Simulation summary

With r2SCAN+rVV10, we obtain for Co4N [Pm-3m] (+2.4% biaxial (001) strain at constant perpendicular cell length) a total magnetic moment per atom of 1.37 Bohr magnetons per atom.
Calculations on CoMo3 [Immm] with HSE06 yield a total magnetic moment per atom of 0.59 Bohr magnetons per atom.
With PBEsol, we obtain for Ti3Cu4 [I4/mmm] (uniaxial strain ∥ [001]: +1%, transverse dimensions constant) a total magnetic moment per atom of 0.05 Bohr magnetons per atom.
With PBEsol, we obtain for CoCu2SiSe4 [I-42m] (remark: not the ground state) a total magnetic moment per atom of 0.34 Bohr magnetons per atom.
Calculations on AgMnO2 [P2/c] with PBEsol yield a total magnetic moment per atom of 0.00 Bohr magnetons per atom.
Experimentally, ScCo2Sn (Fm-3m) at ambient pressure has a saturation moment per atom of 0.255 μB (at 4.2 or 5 K). With optB88-vdW+SOC, we obtain for ScCo2Sn [Fm-3m] (at 10 GPa) a total magnetic moment per atom of 0.26 Bohr magnetons per atom.
Calculations on Ti2FeIr2PdAl2 [P-4m2] (+1% biaxial strain in the (001) plane) with r2SCAN yield a total magnetic moment per atom of 0.10 Bohr magnetons per atom.
Calculations on AgMn2AlO4 [I-42m] with mBEEF (remark: not the ground state) yield a total magnetic moment per atom of 1.25 Bohr magnetons per atom.